r2SCAN+rVV10 run on orthorhombic MgCaBaSbP (Cmc2_1), at a temperature of 600 K finished: percentage ratio of third-order to harmonic forces under classical thermal sampling = 26, Γ_4ph as a percentage of Γ_total for heat-carrying phonons = 8, off-diagonal contribution to lattice thermal conductivity in percent = 9
DFT (r2SCAN) run on triclinic Cu2PO4 (P-1), at a temperature of 300 K finished: percentage ratio of third-order to harmonic forces under classical thermal sampling = 15, Γ_4ph as a percentage of Γ_total for heat-carrying phonons = 24, off-diagonal contribution to lattice thermal conductivity in percent = 32
r2SCAN+rVV10 run on orthorhombic Bi2MgSrNa2 (Pmc2_1), at a temperature of 300 K finished: percentage ratio of third-order to harmonic forces under classical thermal sampling = 22, Γ_4ph as a percentage of Γ_total for heat-carrying phonons = 12, off-diagonal contribution to lattice thermal conductivity in percent = 9
DFT (r2SCAN) run on tetragonal Tb2O7Se2 (P4_2/ncm), at a temperature of 600 K finished: percentage ratio of third-order to harmonic forces under classical thermal sampling = 20, Γ_4ph as a percentage of Γ_total for heat-carrying phonons = 10, off-diagonal contribution to lattice thermal conductivity in percent = 29
r2SCAN+U run on trigonal AlFeCu2O4 (P-3m1), at a temperature of 600 K finished: percentage ratio of third-order to harmonic forces under classical thermal sampling = 22, Γ_4ph as a percentage of Γ_total for heat-carrying phonons = 19, off-diagonal contribution to lattice thermal conductivity in percent = 4
r2SCAN+U run on rhombohedral CoCrB2O6 (R-3), at a temperature of 600 K finished: percentage ratio of third-order to harmonic forces under classical thermal sampling = 16, Γ_4ph as a percentage of Γ_total for heat-carrying phonons = 5, off-diagonal contribution to lattice thermal conductivity in percent = 3
DFT (r2SCAN) run on orthorhombic GaCaB3O7 (Cmme), at a temperature of 300 K finished: percentage ratio of third-order to harmonic forces under classical thermal sampling = 11, Γ_4ph as a percentage of Γ_total for heat-carrying phonons = 14, off-diagonal contribution to lattice thermal conductivity in percent = 9
r2SCAN+rVV10 run on monoclinic Sr5BaTe6 (C2/m), at a temperature of 300 K finished: percentage ratio of third-order to harmonic forces under classical thermal sampling = 20, Γ_4ph as a percentage of Γ_total for heat-carrying phonons = 13
r2SCAN+rVV10 run on orthorhombic Y2BaTe4 (Cmcm), at a temperature of 600 K finished: percentage ratio of third-order to harmonic forces under classical thermal sampling = 29, Γ_4ph as a percentage of Γ_total for heat-carrying phonons = 29, off-diagonal contribution to lattice thermal conductivity in percent = 29
r2SCAN+rVV10 run on monoclinic In2Sr3As4 (C2/c), at a temperature of 600 K finished: percentage ratio of third-order to harmonic forces under classical thermal sampling = 27, Γ_4ph as a percentage of Γ_total for heat-carrying phonons = 23, off-diagonal contribution to lattice thermal conductivity in percent = 37
r2SCAN+U run on monoclinic TiYSi2O7 (C2), at a temperature of 600 K finished: percentage ratio of third-order to harmonic forces under classical thermal sampling = 19, Γ_4ph as a percentage of Γ_total for heat-carrying phonons = 10, off-diagonal contribution to lattice thermal conductivity in percent = 16
DFT (r2SCAN) run on rhombohedral chromium(III) sulfide, at a temperature of 300 K finished: percentage ratio of third-order to harmonic forces under classical thermal sampling = 16, Γ_4ph as a percentage of Γ_total for heat-carrying phonons = 4, off-diagonal contribution to lattice thermal conductivity in percent = 1